DFT results

Within SevenNet-l3i5 (machine-learned potential), La$_{2}$Fe$_{2}$Al$_{2}$C (C2/m, #12) (+1.6% biaxial strain in the (001) plane, other dimensions held) (remark: without LO-TO splitting) is found to have a highest phonon wavenumber at q = 0 (without LO–TO splitting) of 816 1/cm.
Ti3Zn2Ga (P4/mmm) was studied in PBEsol (remark: without LO-TO splitting), where its highest phonon wavenumber at q = 0 (without LO–TO splitting) equals 264 1/cm.
Within r2SCAN+D3(BJ), AsNS$_{2}$F$_{6}$ (C2/m, #12) (at 0.5 GPa) (remark: without LO-TO splitting) is found to have a highest phonon wavenumber at q = 0 (without LO–TO splitting) of 1555 1/cm.
Within B3LYP, KInO2 (R-3m) (on the lattice of KLuO2) (remark: without LO-TO splitting) is found to have a highest phonon wavenumber at q = 0 (without LO–TO splitting) of 454 1/cm.
GaAlS$_{3}$ (Cc, #9) (+0.5% uniaxial strain along [001]) was studied in r²SCAN (remark: without LO-TO splitting), where its highest phonon wavenumber at q = 0 (without LO–TO splitting) equals 502 1/cm.
Within PBEsol0, BaYCuSe$_{3}$ (Cmcm, #63) (remark: without LO-TO splitting) is found to have a highest phonon wavenumber at q = 0 (without LO–TO splitting) of 212 1/cm.
TaPt2Cu (I4/mmm) was studied in HSE06 (remark: without LO-TO splitting), where its highest phonon wavenumber at q = 0 (without LO–TO splitting) equals 188 1/cm.
HfNb$_{2}$ (Cmcm, #63) (on the lattice of TiNb2) was studied in r²SCAN (remark: without LO-TO splitting), where its highest phonon wavenumber at q = 0 (without LO–TO splitting) equals 227 1/cm.
Zr2TiNb6 (Fmmm) (at 9 GPa) was studied in PBEsol (remark: without LO-TO splitting), where its highest phonon wavenumber at q = 0 (without LO–TO splitting) equals 205 1/cm.
Within r²SCAN, Cu2CdPbS2Se2 (Fmm2) (on the lattice of Cu2CdVS2Se2) (remark: without LO-TO splitting) is found to have a highest phonon wavenumber at q = 0 (without LO–TO splitting) of 333 1/cm.
RbNaTeCl6 (P312) (-3.6% uniaxial strain along [1-100], other dimensions held) was studied in r²SCAN (remark: without LO-TO splitting), where its highest phonon wavenumber at q = 0 (without LO–TO splitting) equals 282 1/cm.
Within SevenNet-l3i5 (machine-learned potential), AuAlSnS$_{4}$ (I$\bar{4}$, #82) (remark: without LO-TO splitting) is found to have a highest phonon wavenumber at q = 0 (without LO–TO splitting) of 408 1/cm.
Within PET-OMAD-S (machine-learned potential), Sr$_{4}$SeS$_{5}$ (Cm, #8) (remark: without LO-TO splitting) is found to have a highest phonon wavenumber at q = 0 (without LO–TO splitting) of 402 1/cm.
Within r2SCAN+D3(BJ), TaO2 (P-3m1) (remark: without LO-TO splitting) is found to have a highest phonon wavenumber at q = 0 (without LO–TO splitting) of 598 1/cm.
MgPtPd$_{2}$ (P4/mmm, #123) (+2% biaxial strain in the (001) plane, other dimensions held) was studied in HSE12s (remark: without LO-TO splitting), where its highest phonon wavenumber at q = 0 (without LO–TO splitting) equals 233 1/cm.
ZnPt$_{5}$P (P4/mmm, #123) was studied in HSE06 (remark: without LO-TO splitting), where its highest phonon wavenumber at q = 0 (without LO–TO splitting) equals 343 1/cm.
Sr$_{5}$CaO$_{6}$ (C2/m, #12) was studied in PBEsol (remark: without LO-TO splitting), where its highest phonon wavenumber at q = 0 (without LO–TO splitting) equals 434 1/cm.
Within PBEsol, InGaAlBAs$_{4}$ (I$\bar{4}$, #82) (on the lattice of InGaAlBP4) (remark: without LO-TO splitting) is found to have a highest phonon wavenumber at q = 0 (without LO–TO splitting) of 649 1/cm.
Within PBEsol, LaLuY$_{2}$O$_{6}$ (Pm, #6) (-1% uniaxial strain along [100]) (remark: without LO-TO splitting) is found to have a highest phonon wavenumber at q = 0 (without LO–TO splitting) of 575 1/cm.
TiCl$_{3}$ (R$\bar{3}$, #148) (at 3 GPa) was studied in rVV10 (remark: without LO-TO splitting), where its highest phonon wavenumber at q = 0 (without LO–TO splitting) equals 368 1/cm.
Sn$_{2}$PtS$_{3}$Se$_{3}$ (P3m1, #156) (at 2 GPa) was studied in r2SCAN+D3(BJ) (remark: without LO-TO splitting), where its highest phonon wavenumber at q = 0 (without LO–TO splitting) equals 348 1/cm.
Within r²SCAN, PdCuIn$_{2}$ (Fm$\bar{3}$m, #225) (remark: without LO-TO splitting) is found to have a highest phonon wavenumber at q = 0 (without LO–TO splitting) of 139 1/cm.
Within PBEsol, BaPtAu$_{4}$ (Cmmm, #65) (remark: without LO-TO splitting) is found to have a highest phonon wavenumber at q = 0 (without LO–TO splitting) of 182 1/cm.
Ta$_{4}$SnC$_{2}$P (P$\bar{6}$m2, #187) was studied in PBEsol (remark: without LO-TO splitting), where its highest phonon wavenumber at q = 0 (without LO–TO splitting) equals 663 1/cm.
Ag2LiGaF6 (Fm-3m) was studied in SevenNet-0 (machine-learned potential) (remark: without LO-TO splitting), where its highest phonon wavenumber at q = 0 (without LO–TO splitting) equals 539 1/cm.
Within PET-OMAD-S (machine-learned potential), ZrAl2Ga (I4/mmm) (remark: without LO-TO splitting) is found to have a highest phonon wavenumber at q = 0 (without LO–TO splitting) of 300 1/cm.
Within HSE06, AlPdNiIn (F$\bar{4}$3m, #216) (remark: without LO-TO splitting) is found to have a highest phonon wavenumber at q = 0 (without LO–TO splitting) of 227 1/cm.
Within HSE06, Mg$_{2}$YPt$_{2}$ (I4/mmm, #139) (remark: without LO-TO splitting) is found to have a highest phonon wavenumber at q = 0 (without LO–TO splitting) of 358 1/cm.
Cd$_{2}$GeSiAs$_{4}$ (I$\bar{4}$, #82) was studied in PET-MAD-S 1.6 (machine-learned potential) (remark: without LO-TO splitting), where its highest phonon wavenumber at q = 0 (without LO–TO splitting) equals 371 1/cm.
CdGaSbSe (R3m, #160) was studied in PBEsol (remark: without LO-TO splitting), where its highest phonon wavenumber at q = 0 (without LO–TO splitting) equals 223 1/cm.
Ti$_{4}$Fe (I4/m, #87) (at 12 GPa) was studied in PBEsol (remark: without LO-TO splitting), where its highest phonon wavenumber at q = 0 (without LO–TO splitting) equals 319 1/cm.
stannite Ag$_{2}$ZnSnTe$_{4}$ was studied in PET-OMat-S (machine-learned potential) (remark: without LO-TO splitting), where its highest phonon wavenumber at q = 0 (without LO–TO splitting) equals 173 1/cm.